DFT results

formula  space group  theory  result  measured
LiBiSn2O6  R3  SevenNet-0 (machine-learned potential)  Hill shear modulus 52.82 GPa; E_Hill 135.6 GPa; c11 185.5 GPa; c12 81.49 GPa; c13 64.49 GPa; c33 155.7 GPa  -
YSc2N3  P2_1/m  DFT-PBEsol  Hill shear modulus 144.9 GPa; E_Hill 347.7 GPa; Voigt-Reuss-Hill Poisson ratio ν_VRH 0.200; longitudinal sound speed in the polycrystalline material 8.781 km s⁻¹; transverse sound velocity vt of the polycrystalline aggregate 5.380 km s⁻¹; Debye temperature ΘD from the average sound velocity 768.0 K  -
InB2Sb3  Imm2  PET-MAD-S 1.6 (machine-learned potential)  Hill shear modulus 46.12 GPa; E_Hill 114.7 GPa; Voigt-Reuss-Hill Poisson ratio ν_VRH 0.243; hardness (Vickers, empirical estimate) 6.964 GPa; longitudinal sound speed in the polycrystalline material 4.687 km s⁻¹; transverse sound velocity vt of the polycrystalline aggregate 2.731 km s⁻¹  -
Na2NbBiO6  R-3  MACE-MPA-0 (machine-learned potential)  Hill shear modulus 49.26 GPa; E_Hill 129.7 GPa; c11 216.4 GPa; c12 74.50 GPa; c13 77.42 GPa; c33 173.4 GPa  -
In4AsN3  P-43m  DFT-r2SCAN  Hill shear modulus 41.20 GPa; E_Hill 109.6 GPa; c11 142.0 GPa; c12 90.37 GPa; c44 56.38 GPa; Voigt-Reuss-Hill Poisson ratio ν_VRH 0.330  -
PtInAl  F-43m  PET-OMat-S (machine-learned potential)  Hill shear modulus 23.56 GPa; E_Hill 65.89 GPa; c11 138.2 GPa; c12 93.12 GPa; c44 24.26 GPa  -
ordered Ga0.75Al0.25Sb0.5As0.5  P-4m2  DFT-PBEsol  Hill shear modulus 34.35 GPa; E_Hill 86.33 GPa; c11 111.0 GPa; c12 22.65 GPa; c13 43.17 GPa  -
B2 thallium chloride  -  DFT (LDA)  Hill shear modulus 14.18 GPa; E_Hill 37.76 GPa; relative energy (rocksalt phase = 0) -24.64 meV per atom; Voigt-Reuss-Hill Poisson ratio ν_VRH 0.331; longitudinal sound speed in the polycrystalline material 2.687 km s⁻¹  shear modulus 9 GPa, Young's modulus 24 GPa, Poisson's ratio 0.33 (CsCl type, 300 K, Hill average from single-crystal constants, ultrasonic pulse), longitudinal speed of sound 2.271 km/s (CsCl type, 298 K, Hill average from single-crystal constants, ultrasonic pulse)